DFT results

TaSn2ReS8 [P2/m] was studied in r2SCAN+D3(BJ), where its mean distance from the Sn site to its 6 nearest neighbours equals 2.584 Å. Sn3HfO8 [P2, No. 3] was studied in DFT-PBE, where its mean distance from the Sn site to its 6 nearest neighbours equals 2.101 Å. TiSnSr2O6 [Pmm2, No. 25] was studied in DFT-PBEsol (remark: doubtful), where its mean distance from the Sn site to its 6 nearest neighbours equals 2.014 Å. TiSnI8 [P2, No. 3] was studied in PBE+D3(BJ), where its mean distance from the Sn site to its 6 nearest neighbours equals 2.906 Å. ordered Sn0.25Si0.75O2 [C2/m, No. 12] was studied in DFT-PBE, where its mean distance from the Sn site to its 6 nearest neighbours equals 2.034 Å. ordered SnS0.8Se0.2 [C2/m, No. 12] was studied in DFT-PBE, where its mean distance from the Sn site to its 6 nearest neighbours equals 2.946 Å. Within DFT-PBEsol, SnGa4O8 [C2/m, No. 12] is found to have a mean distance from the Sn site to its 6 nearest neighbours of 2.064 Å. SnPtS4 [P2/m] was studied in rev-vdW-DF2, where its mean distance from the Sn site to its 6 nearest neighbours equals 2.583 Å.